First-principles data

r2SCAN meta-GGA predicts that orthorhombic TiNb2Ge6 (C222) has a lattice constant a of 4.948 Å, a lattice constant b of 8.595 Å, a lattice constant c of 6.779 Å, a density of 7.712 g/cm³, a mean distance to the nearest neighbour of 2.662 Å and a shortest distance between two atoms of 2.652 Å.